First-principles data

elementary step cyclo[CH(SiH₃)CHCHCHCH]* → c-C5H5* + SiH₃* on the nickel-terminated δ-Ni₂Si(100) surface (cell with b < a < c) by harmonic transition-state theory on rev-vdW-DF2 (remark: this method missed its lab check on barriers; it probably has a faster way to split) → log10 k_fwd (s⁻¹) at 200 °C 1.4, log10 k_fwd (s⁻¹) at 300 °C 3.7, log10 k_fwd (s⁻¹) at 400 °C 5.3, 300 °C reverse rate constant per site at unit coverages, log10(k/s⁻¹) -0.3, log10 of the reactive uptake coefficient per gas-surface collision at T = 300 °C 0.0
gas-phase reaction InCl3 + H2S → InCl2(SH) + HCl by r2SCAN-D4//PBE0-D3(BJ) (remark: not checked against measurements) → ΔH(298 K) of reaction 15.5 kJ mol⁻¹
Ni3B in Pnma by RPBE//rev-vdW-DF2 (remark: not checked against measurements) → ΔHf -0.25 eV per atom [experiment: formation enthalpy = -88.9 kJ/mol, or -0.23 eV/atom (orthorhombic, 298 K)]
Al(N(CH₃)₂)3* + CoCl₂* → Al(N(CH₃)₂)3Cl* + CoCl* on the Al/Co-terminated CoAl(110) surface by r2SCAN+rVV10//rev-vdW-DF2 (remark: the same calculation in rev-vdW-DF2 missed its lab check; the energy of spin polarization is rev-vdW-DF2's; may be too high, as its change with spin is borrowed; the barrier may be far too high, as the path may not begin at the reactant's lowest pose; the slab's lower magnetic state isn't used) → Ea relative to separately adsorbed reactants 1.28 eV
Cu2O(100) with 5.6 bridging OH per nm² (a model of copper's native oxide), bis(2,4-dimethylpentadienyl)ruthenium adsorbed, 1.43 nm² cell by r2SCAN+rVV10 (remark: not checked against measurements) → E_ads of the molecule (negative = bound) -1.02 eV
polar orthorhombic (Pca21) Hf0.5Zr0.5O2 with Al on 6.25% of the cation sites and compensating vacancies on 1.56% of the O sites, (111) film at -1% biaxial strain, one quasi-random Hf15Zr15Al2O63 cell, lowest unconstrained path found for polarization reversal in 32 formula units by DFT (LDA) (remark: not checked against measurements) → ΔEsw (switching barrier) 23.4 meV per formula unit
Si(001) surface covered with SiO₂, Si dangling bond (backed by three Si, a model of the Pb1 centre) near the interface, 0.6 Å into the Si from interface 2, total charge 0, reaction: Si-H + HCl → Si-Cl + H2 by RPBE (remark: one path at one site in one model; not checked against measurements) → barrier for the forward reaction 0.90 eV, reverse activation energy 1.58 eV, energy of reaction (final minus initial state) -0.69 eV
unsupported 6-cation-layer ZrO₂ (010) slab cleaved from the antipolar Pbca phase, H₂O adsorbed on both surfaces at 5 per 51 Å² each, indexed to lattice parameters 10.1, 5.3 and 5.1 Å by r2SCAN on r2SCAN+rVV10 geometries (remark: not checked against measurements) → energy with respect to the bulk monoclinic (P21/c) phase and isolated H₂O at 0 K -34.5 meV per cation, total energy of the corresponding bulk phase relative to the bulk m-phase (P21/c) 39.8 meV per cation
Y-doped t-ZrO₂ (P42/nmc) with 6.25% cation substitution, 1.56% charge-compensating and 1.56% uncompensated O vacancies per O site, 0 GPa, Zr₃₀Y₂O₆₂ quasirandom supercell, single configuration by HSE06 on r2SCAN+rVV10 geometries (remark: not checked against measurements) → highest occupied level relative to that of the polar Pca2_1 phase, aligned at the anions 0.54 eV, ΔE_CBM vs polar Pca21 phase (anion alignment) 0.45 eV
polar Pca2_1 HfO₂(001) slab between the Ta faces of two TaN(111) electrodes shorted together, monodomain film of 8 cation layers, rocksalt TaN electrodes strained to the film lattice, sharp interfaces, P relative to cubic fluorite by spin-polarized r2SCAN+rVV10 on geometries relaxed without spin (remark: the same calculation in r2SCAN+rVV10 missed its lab check; an electrode reconstructed; includes any change in the interface's bonding) → change in electron Schottky barrier height on polarization reversal (P away from minus toward the electrode) -0.67 eV
bare molybdenum(110), reaction Mo(PhEt)2 → C16H19Mo* + H* (by C-H scission; Mo(PhEt)2 = bis(ethylbenzene)molybdenum) at a full inhibitor layer of acetic acid (bound by AcOH → C2H3O* + O* + ½ H2; 3.9 per nm²), less one molecule per cell,, surface cell area 1.54 nm², p = 10 Pa by transition-state theory on optB88-vdW//r2SCAN+rVV10 (remark: not checked against measurements; an unconfirmed saddle; assumes that the H is carried off; the adsorbed precursor is ionized, so this holds only at about one per cell; the inhibitors move aside, over an unknown barrier; with estimated vibrations) → log10 of the site-normalized net reaction rate in s⁻¹ at 150 °C, with competing channels neglected 4.2, log10 of the site-normalized net reaction rate in s⁻¹ at 250 °C, with competing channels neglected 4.1, log10 of the site-normalized net reaction rate in s⁻¹ at 350 °C, with competing channels neglected 4.1
Nb in Im-3m, Si on Nb's site at the 1/2⟨111⟩ screw dislocation, Burgers vector 1/2⟨111⟩, line along ⟨111⟩, one defect per 8.5 Å of line by DFT-PBEsol → bulk value of the shortest Si bond length 2.8 angstrom, Löwdin charge of Si in the bulk -0.37 e